First-principles data

MnFeSn4 (I422), substitutional Cr impurity at the Mn site (Cr_{Mn}), 1 in 4; r2SCAN+rVV10; density of states N(E) averaged over approximately E_F ± 0.4 eV 0.516 states/eV per atom; DOS spin polarization near E_F -19.43 %; net magnetic moment of the simulation cell (spin only) 19.68 Bohr magnetons; maximum local spin moment 3.370 Bohr magnetons
LaPdAgSn2 (P4/nmm), neutral interstitial H (H_{i}), 30-atom cell; MGGAC; density of states N(E) averaged over approximately E_F ± 0.4 eV 0.382 states/eV per atom